Simulation summary

Pd3Au2In2Sn [R3m]
functional: DFT-PBEsol
formation energy from the elements: -0.29 eV/atom

LaScAgGa [F-43m]
functional: DFT (LDA)
remark: doubtful: it includes the strain energy of another functional's geometry
formation energy from the elements: -0.35 eV/atom

MgTiAu4 [P4/mmm]
functional: r2SCAN+SOC
remark: doubtful: it includes the strain energy of another functional's geometry
formation energy from the elements: -0.48 eV/atom

Cu4Hg2Sn2SeSTe6 [Cm]
functional: rMS-RPBEl
remark: doubtful: it includes the strain energy of another functional's geometry
formation energy from the elements: -0.15 eV/atom

Hf4Zr2GaSb2 [Amm2]
functional: DFT-r2SCAN
formation energy from the elements: -0.66 eV/atom

Mo12Rh3Pb [Fm-3]
functional: DFT-PBEsol
formation energy from the elements: 0.08 eV/atom

Cd3HgO4 [Pmn21]
functional: GAM
remark: doubtful: it includes the strain energy of another functional's geometry
formation energy from the elements: -0.69 eV/atom

Rb2Cu2HfTe4 [C222]
functional: DFT-r2SCAN
formation energy from the elements: -0.88 eV/atom